DFT results

[PBE+D3(BJ)] RbLaCl₄ (R3̄m) (remark: without LO-TO splitting): highest phonon wavenumber at q = 0 (without LO–TO splitting) = 244 cm^-1
[DFT (PBEsol)] SnPb₅C₂Ge₄ (C2): average distance between Sn and its 4 nearest neighbours = 2.453 Å, average distance between Pb and its 4 nearest neighbours = 2.611 Å
[SevenNet-l3i5 (machine-learned potential)] PdNiSi₂ (Pmm2) (remark: doubtful: it relaxed to a cell whose proportions differ from the given one's by over 8%): bulk modulus B0 = 179 GPa
[HSE06 hybrid DFT] HfZr3Se7S (C2): theoretical electronic band gap = 0.88 eV
[HSE06@PBE] HfO2 (Pbca), (001) surface, 15.1 Å film: E_vac − E_VBM = 8.38 eV
[DFT (PBEsol)] Ti₂GeSi₃ (C2), neutral missing Ti atom (v_Ti) (next to 2 Ge and 8 Si), 36-atom cell, from the pure elements: formation energy E_f = 3.83 eV
[r2SCAN meta-GGA] Ni₃Pb₂S₂ (R3̄m), neutral missing Pb atom (v_Pb) (6-fold site), 28-atom cell: mean radial displacement of the defect's first coordination shell (positive outward) = 0.082 Å, maximum host-atom displacement Δr_max = 0.088 Å
[MACE-MPA-0 (machine-learned potential)] rock-salt AgCl (Fm-3m), Pb substituting for Ag, 1 in 16: energy of substitution = -1.10 eV
[DFT-LDA] MoSeTe (Pnma), sheet, 2 layers: electron affinity = 4.16 eV
[DFT-LDA] fluorite-type cobalt disilicide (Fm3̄m), As at the Si position (As_Si), 1 in 16: energy of substitution = 0.81 eV
[DFT (PBEsol)] CdZnSn2O6 (R3), In substituting for Sn (site 1 of 2), 1 in 8: largest atomic spin magnetic moment = 0.072 μ_B
[DFT (PBE)] ZrHfN2 (P4/mmm), neutral N vacancy (next to 4 Hf and 2 Zr), 32-atom cell: electronic DOS in a window of about ±0.4 eV centered on the Fermi energy = 0.336 states/eV per atom